DFT results

| formula | symmetry | system | theory | E_vac − EF [eV] |
|---|---|---|---|---|
| HfSi4Ti(110) surface | F222 | 6.3 Å thin film | GGA-PBEsol | 4.1 |
| 1T-NbS2 | - | 2D sheet, 3-layer stack | r2SCAN meta-GGA | 5.5 |